Calculated properties

Task: estimate the PBE+D3(BJ) result for a two-dimensional structure of PbSn₃O₄ in Amm2, #38 (2-layer-thick film).
Answer: cleavage energy 0.60 J/m2